{"formula": "orthorhombic BeZn3Se2Te2", "sg": "Pmm2", "case": "under 4.5 GPa", "xc": "HISS+SOC", "computed direct band gap [eV]": 2.697}